Relaxed structures from a DFT study of an ordered monolayer of the phosphonic acid C12H11O3P (R-PO(OH)2 → RPO3H* + H*, R = biphenyl-4-yl, H* on a surface anion) on bare monoclinic ZrO2(-111)

They can include metastable forms, forms that only their symmetry keeps from distorting, and reference structures, such as a clean host or a free molecule. Many lattices were held, and may come from another functional. Learned potentials proposed many of the starting structures, and made any amorphous part.

A slab (24 C, 22 H, 30 O, 2 P and 12 Zr atoms), relaxed in rev-vdW-DF2 with the first 12 atoms held:
90
Lattice="6.3199 3.705 0 -5.6504 3.705 0 0 0 42" pbc="T T F"
O -3.968 3.232 1
O 5.032 4.147 1.446
O -1.214 4.237 1.537
Zr -2.443 2.347 1.899
O 2.582 4.364 1.927
O 1.8 2.027 2.142
Zr 3.832 2.599 2.155
Zr 0.589 0.353 2.428
Zr 0.657 3.833 2.431
O 0.226 5.848 2.948
O -0.562 2.257 3.149
O -3.377 3.098 3.498
O 3.767 2.971 4.143
O 1.05 3.907 4.525
O 0.252 0.315 4.753
Zr -0.109 5.776 5.07
O -1.405 4.169 5.224
Zr -0.267 2.312 5.321
Zr -3.365 3.562 5.514
O -2.22 1.726 5.606
Zr 2.812 3.858 5.789
O 1.809 1.876 6.108
O 1.646 5.685 6.311
O 4.539 2.924 6.663
O -0.225 2.807 7.359
O -3.025 3.592 7.711
O 2.498 3.8 7.932
Zr 1.48 1.785 8.242
O 0.223 0.186 8.504
Zr 2.01 5.776 8.542
Zr 4.546 3.245 8.699
O 0.083 5.199 8.8
Zr -1.243 3.655 8.969
O -2.166 1.639 9.165
O -2.37 5.436 9.298
O 0.455 2.706 9.861
H -2.07 1.483 10.145
H 0.562 2.103 10.642
O 2.095 6.023 10.646
O 4.712 3.665 10.959
O -1.974 3.378 11.104
O 1.537 0.985 11.525
P -3.479 3.302 11.57
H -1.291 4.512 11.838
H 2.199 2.122 12.014
P 4.224 3.026 12.257
O 2.673 2.997 12.391
O -0.878 5.263 12.408
H -0.167 1.542 12.789
H 1.226 4.993 12.833
C -3.551 2.72 13.263
C 1.795 5.489 13.612
C -0.51 1.124 13.733
C 4.827 3.837 13.734
H -1.998 4.029 14.041
C -2.788 3.315 14.284
C 0.068 1.549 14.927
H 0.859 2.3 14.874
C 1.534 5.201 14.947
H 3.574 2.596 14.986
C 4.363 3.353 14.966
H 0.747 4.478 15.177
C -3.037 3.001 15.614
C 2.25 5.818 15.983
C -0.338 1.023 16.167
C 4.919 3.803 16.155
H -2.435 3.487 16.386
H 2.141 2.13 16.481
H -0.076 4.799 17.014
H 4.554 3.386 17.093
C 0.352 1.364 17.434
C 1.653 1.904 17.43
C 1.918 5.567 17.403
C 0.663 5.047 17.781
H -2.506 2.564 18.183
C 2.829 5.87 18.431
C 2.346 2.129 18.618
H 3.356 2.542 18.588
C -0.231 1.093 18.687
H 5.08 4.386 18.743
C 0.329 4.861 19.12
H -0.652 4.454 19.38
C 1.753 1.844 19.848
C 2.503 5.67 19.771
C 0.454 1.334 19.875
C 1.248 5.172 20.124
H -3.084 2.212 20.545
H -0.028 1.106 20.829
H 2.298 2.029 20.777
H 0.989 5.019 21.175

A slab (24 C, 22 H, 30 O, 2 P and 12 Zr atoms), relaxed in rev-vdW-DF2 with the first 12 atoms held:
90
Lattice="6.3199 3.705 0 -5.6504 3.705 0 0 0 42" pbc="T T F"
O -3.968 3.232 1
O 5.032 4.147 1.446
O -1.214 4.237 1.537
Zr -2.443 2.347 1.899
O 2.582 4.364 1.927
O 1.8 2.027 2.142
Zr 3.832 2.599 2.155
Zr 0.589 0.353 2.428
Zr 0.657 3.833 2.431
O 0.226 5.848 2.948
O -0.562 2.257 3.149
O -3.377 3.098 3.498
O 3.752 2.931 4.139
O 1.038 3.892 4.529
O 0.258 0.315 4.748
Zr -0.105 5.773 5.069
Zr -0.271 2.299 5.341
O -1.386 4.162 5.314
O -2.234 1.72 5.519
Zr -3.362 3.534 5.514
Zr 2.803 3.873 5.772
O 1.821 1.857 6.118
O 1.653 5.688 6.302
O 4.562 3.012 6.617
O -0.315 2.583 7.425
O -3.009 3.502 7.769
O 2.518 3.817 7.898
Zr 1.483 1.691 8.208
O -5.411 3.791 8.536
O -0.01 5.106 8.503
Zr 4.563 3.249 8.629
Zr 1.967 5.706 8.646
Zr -1.271 3.606 9.059
O -2.378 5.51 9.29
O -2.247 1.518 9.504
O 0.459 2.516 9.805
H 3.929 5.206 10.476
H 0.817 2.781 10.674
O -3.363 3.512 10.681
O 1.535 5.037 10.655
H 3.007 2.176 10.849
O -0.4 6.701 10.909
O -0.833 4.21 11.115
P 0.189 5.325 11.37
H -0.193 0.296 11.595
O 2.536 2.132 11.75
P -3.661 4.353 11.906
O 0.457 0.855 12.184
H -1.482 2.42 12.788
H 2.331 4.164 12.844
C 0.525 5.31 13.133
C -3.02 3.787 13.481
C 1.645 4.595 13.574
C -1.983 2.863 13.652
H 4.423 2.714 13.762
C -0.342 5.863 14.088
H 1.244 1.391 14.505
C -3.605 4.363 14.62
C -1.564 2.512 14.935
C 1.887 4.424 14.931
H -0.765 1.774 15.02
H 2.79 3.887 15.226
C -0.089 5.689 15.447
C -3.171 4.018 15.891
C 1.028 4.957 15.905
C -2.141 3.079 16.088
H -0.795 6.113 16.165
H -3.659 4.493 16.743
H -0.265 1.208 16.848
H 2.823 3.225 17.057
C 1.32 4.767 17.349
C -1.691 2.728 17.459
C -0.704 1.752 17.687
C 2.296 3.848 17.783
H -0.115 6.233 18.054
C 0.648 5.506 18.338
H -2.986 4.15 18.472
C -2.227 3.376 18.589
C -0.263 1.458 18.976
H 0.515 0.704 19.119
C 2.602 3.694 19.133
H 3.371 2.975 19.432
C 0.947 5.348 19.69
C -1.803 3.067 19.877
C -0.81 2.11 20.081
C 1.932 4.448 20.097
H 0.406 5.942 20.433
H -2.246 3.592 20.729
H -0.458 1.879 21.09
H 2.173 4.331 21.156

A slab (24 C, 22 H, 30 O, 2 P and 12 Zr atoms), relaxed in rev-vdW-DF2 with the first 12 atoms held:
90
Lattice="6.3199 3.705 0 -5.6504 3.705 0 0 0 42" pbc="T T F"
O -3.968 3.232 1
O 5.032 4.147 1.446
O -1.214 4.237 1.537
Zr -2.443 2.347 1.899
O 2.582 4.364 1.927
O 1.8 2.027 2.142
Zr 3.832 2.599 2.155
Zr 0.589 0.353 2.428
Zr 0.657 3.833 2.431
O 0.226 5.848 2.948
O -0.562 2.257 3.149
O -3.377 3.098 3.498
O 3.76 2.934 4.145
O 1.037 3.912 4.528
O 0.245 0.296 4.75
Zr -0.117 5.781 5.091
Zr -0.276 2.3 5.314
O -1.392 4.164 5.289
O -2.238 1.72 5.531
Zr -3.356 3.543 5.509
Zr 2.815 3.847 5.778
O 1.8 1.862 6.052
O 1.665 5.675 6.33
O 4.555 3.014 6.667
O -0.304 2.591 7.396
O -3.036 3.626 7.729
O 2.434 3.697 7.899
Zr 1.448 1.701 8.162
O -0.068 5.104 8.548
Zr 1.958 5.673 8.525
O -5.425 3.787 8.588
Zr 4.523 3.348 8.732
Zr -1.258 3.511 9.066
O -2.35 1.615 9.249
O -2.485 5.454 9.48
O 0.468 2.489 9.82
H 2.953 1.955 10.473
H 0.863 2.75 10.68
O 1.507 5.287 10.722
O 5.115 3.082 10.89
O -0.803 4.223 11.099
H -3.968 2.606 11.278
O -3.403 3.477 11.418
P 0.075 5.439 11.377
H -0.351 0.542 11.733
O 2.384 2.234 11.879
O 0.206 1.038 12.42
P -3.868 4.641 12.361
H 1.981 4.161 13.146
C 0.299 5.525 13.16
H -1.825 2.833 13.512
H 4.29 3.168 13.494
C 1.302 4.755 13.765
C -3.378 4.253 14.035
C -0.569 6.283 13.964
C -2.353 3.341 14.326
H 0.805 1.911 14.856
C 1.615 1.212 15.08
C 1.422 4.737 15.153
C -0.43 6.27 15.349
H 2.219 4.146 15.614
C -2.009 3.083 15.654
H -1.214 2.364 15.876
H 4.523 3.14 15.968
C 0.559 5.485 15.97
C -3.666 4.671 16.394
C -2.658 3.747 16.708
H 1.447 1.446 17.212
H 1.025 3.29 17.432
C 0.695 5.414 17.441
H 6.023 3.814 17.806
H 4.089 5.048 17.906
C -2.365 3.486 18.132
C 0.974 4.182 18.056
C 0.577 6.548 18.26
C -2.17 2.181 18.605
H 3.18 1.867 18.698
C -2.357 4.545 19.057
C 1.142 4.08 19.434
C 0.784 6.456 19.637
H 1.326 3.102 19.889
C -1.992 1.94 19.967
H -5.567 3.655 20.248
C 1.063 5.224 20.23
H 4.426 4.617 20.322
C -2.165 4.304 20.415
C -1.986 2.998 20.877
H -2.141 5.143 21.115
H 1.22 5.158 21.309
H -1.848 2.805 21.944

A slab (12 C, 11 H, 27 O, 1 P and 12 Zr atoms), relaxed in rev-vdW-DF2 with the first 12 atoms held:
63
Lattice="6.3199 3.705 0 -5.6504 3.705 0 0 0 42" pbc="T T F"
O -3.968 3.232 1
O 5.032 4.147 1.446
O -1.214 4.237 1.537
Zr -2.443 2.347 1.899
O 2.582 4.364 1.927
O 1.8 2.027 2.142
Zr 3.832 2.599 2.155
Zr 0.589 0.353 2.428
Zr 0.657 3.833 2.431
O 0.226 5.848 2.948
O -0.562 2.257 3.149
O -3.377 3.098 3.498
O 3.753 2.942 4.138
O 1.041 3.891 4.528
O 0.259 0.316 4.751
Zr -0.112 5.779 5.078
Zr -0.264 2.302 5.331
O -1.389 4.165 5.293
O -2.225 1.723 5.536
Zr -3.357 3.541 5.511
Zr 2.817 3.862 5.774
O 1.823 1.86 6.121
O 1.656 5.679 6.293
O 4.548 3.004 6.627
O -0.285 2.646 7.415
O -3.018 3.494 7.747
O 2.516 3.811 7.935
Zr 1.485 1.695 8.222
O 0.206 0.131 8.523
O -0.012 5.16 8.469
Zr 1.95 5.744 8.561
Zr 4.492 3.257 8.691
Zr -1.199 3.643 9.015
O -2.407 5.403 9.277
O -2.316 1.686 9.537
O 0.485 2.538 9.851
H 4.042 5.163 10.492
O 1.528 5.544 10.647
H 0.755 2.849 10.733
O 5.011 3.178 10.792
O -0.711 4.351 11.101
P 0.114 5.638 11.319
H 2.506 5.402 12.989
C 0.398 5.865 13.075
H 3.986 2.684 13.482
C 1.669 5.679 13.634
C -0.666 6.249 13.906
C 1.873 5.876 14.997
C -0.456 6.451 15.266
H 2.878 5.763 15.412
C 0.818 6.271 15.837
H 4.353 3.026 15.906
C 1.047 6.501 17.28
H -0.882 0.848 17.383
H 2.364 4.803 17.523
C -0.241 0.164 17.945
C 1.897 5.659 18.016
C -0.013 0.389 19.302
C 2.12 5.88 19.374
H -0.488 1.24 19.795
H 2.773 5.204 19.932
C -4.817 3.247 20.022
H -4.639 3.424 21.085

A slab (12 C, 11 H, 27 O, 1 P and 12 Zr atoms), relaxed in rev-vdW-DF2 with the first 12 atoms held:
63
Lattice="6.3199 3.705 0 -5.6504 3.705 0 0 0 42" pbc="T T F"
O -3.968 3.232 1
O 5.032 4.147 1.446
O -1.214 4.237 1.537
Zr -2.443 2.347 1.899
O 2.582 4.364 1.927
O 1.8 2.027 2.142
Zr 3.832 2.599 2.155
Zr 0.589 0.353 2.428
Zr 0.657 3.833 2.431
O 0.226 5.848 2.948
O -0.562 2.257 3.149
O -3.377 3.098 3.498
O 3.765 2.956 4.139
O 1.045 3.911 4.525
O 0.245 0.313 4.75
Zr -0.099 5.776 5.058
O -1.394 4.166 5.249
Zr -0.272 2.309 5.346
Zr -3.363 3.567 5.517
O -2.224 1.724 5.603
Zr 2.793 3.862 5.769
O 1.804 1.868 6.092
O 1.652 5.698 6.317
O 4.542 2.94 6.638
O -0.228 2.762 7.406
O -3.009 3.628 7.728
O 2.443 3.758 7.868
Zr 1.512 1.767 8.254
O 0.239 0.163 8.522
Zr 2.057 5.735 8.545
Zr 4.546 3.307 8.605
O 0.09 5.186 8.874
Zr -1.255 3.603 9.022
O -2.235 1.558 9.148
O -2.359 5.494 9.355
O 0.495 2.642 9.908
O 2.058 6.166 10.7
H 0.69 2.597 10.86
O -1.88 3.462 11.149
P -3.198 2.927 11.681
H 3.019 2.037 12.063
C 2.149 1.797 12.68
C -3.983 4.185 12.703
O 3.44 5.389 12.668
H -1.912 1.551 12.782
H 1.886 3.818 13.343
C 1.506 2.797 13.41
C -5.124 3.89 13.466
H 0.798 6.577 13.492
C -0.095 1.182 14.22
C 0.385 2.509 14.209
H -2.271 2.801 14.838
H -0.941 0.915 14.862
C -0.252 3.571 15.021
C -1.637 3.581 15.264
H 1.608 4.61 15.414
C 0.525 4.611 15.565
C -2.228 4.607 16.001
H -3.311 4.611 16.148
C -0.065 5.628 16.316
C -1.446 5.636 16.53
H 0.561 6.417 16.74
H 3.741 2.731 17.111

A slab (12 C, 11 H, 27 O, 1 P and 12 Zr atoms), relaxed in rev-vdW-DF2 with the first 12 atoms held:
63
Lattice="6.3199 3.705 0 -5.6504 3.705 0 0 0 42" pbc="T T F"
O -3.968 3.232 1
O 5.032 4.147 1.446
O -1.214 4.237 1.537
Zr -2.443 2.347 1.899
O 2.582 4.364 1.927
O 1.8 2.027 2.142
Zr 3.832 2.599 2.155
Zr 0.589 0.353 2.428
Zr 0.657 3.833 2.431
O 0.226 5.848 2.948
O -0.562 2.257 3.149
O -3.377 3.098 3.498
O 3.759 2.938 4.152
O 1.044 3.916 4.53
O 0.24 0.287 4.753
Zr -0.12 5.773 5.082
Zr -0.276 2.297 5.302
O -1.4 4.159 5.266
O -2.239 1.718 5.547
Zr -3.359 3.554 5.51
Zr 2.827 3.823 5.814
O 1.78 1.865 6.054
O 1.657 5.664 6.343
O 4.548 2.951 6.683
O -0.257 2.66 7.375
O -3.083 3.74 7.721
O 2.4 3.619 7.952
Zr 1.406 1.754 8.216
Zr 1.955 5.711 8.48
O -2.26 1.604 8.648
O 0.204 0.123 8.748
O -0.061 5.126 8.745
Zr 4.517 3.296 8.774
Zr -1.311 3.442 9.028
O -2.481 5.339 9.633
O 0.514 2.691 9.941
H 1.006 3.435 10.364
O 2.081 5.185 10.547
H 3.024 1.786 10.589
O -2.127 2.837 10.929
O 4.261 3.904 10.887
P 3.483 5.193 11.251
H 1.474 6.534 12.808
C 3.151 5.18 13.011
H 4.741 3.813 13.521
C 2.095 5.962 13.504
C 3.923 4.428 13.904
C 1.821 5.987 14.867
H 0.976 6.574 15.233
C 3.648 4.463 15.27
C 2.593 5.242 15.777
H 4.273 3.89 15.96
H -4.649 3.647 17.23
C 2.291 5.277 17.226
H 2.841 3.213 17.585
C 1.798 6.447 17.83
C 2.482 4.142 18.034
C 1.5 6.48 19.191
C 2.188 4.177 19.396
H -5.199 3.697 19.639
H 2.338 3.281 20.004
C 1.693 5.345 19.981
H 1.459 5.37 21.047
